Computed values

| crystal | space group | system | method | remark | result |
|---|---|---|---|---|---|
| AuIn2 | Fm-3m | -0.8% [111] uniaxial strain | AM05 | without LO-TO splitting | highest zone-center phonon 134 cm-1 |
| Na2CdZn3AlGaTe8 | P1 | - | optPBE-vdW | - | volume 33.5 Å³/atom |
| AgHfNb | P4/nmm | - | r2SCAN | - | density of states within about 0.2 eV of the Fermi level 0.784 states/eV per atom |
| BaNb2O8Ti | P-3m1 | +3% [11-20] uniaxial strain | PBEsol | - | volume 16.8 Å³/atom |